Simulation summary

VNbCN [R-3m]; DFT-PBEsol (remark: without LO-TO splitting); highest Γ-point phonon frequency 703 1/cm